bare (0001) β-Si3N4, C atom (in CO; bonded to O, and to N and Si of the surface) of reacted Mo(CO)6 (split into C5MoO5 (on N and Si) and CO (on N and Si)), coverage = 0.67/nm2 by r²SCAN ΔSCF on r²SCAN+rVV10 geometries (remark: not checked against measurements; the surface is metastable, as it has a lower form; other products may be lower) -> initial-state part of the C 1s shift (relative to C bonded to O and Mo in gaseous hexacarbonylmolybdenum) 0.40 eV
β-Ga2O3 [C2/m], C_O-Sn_Ga complex, charge -1, on the O site with 4 Ga at 1.87 to 2.07 Å and the Ga site with 6 O at 1.94 to 2.07 Å, atom: C with 3 Ga at 1.88 to 1.97 Å and 1 Sn at 2.06 Å, part of the defect by r²SCAN ΔSCF (remark: such values missed their lab check) -> C 1s BE shift due to initial-state effects, relative to the C_i defect at q = +4 -9.97 eV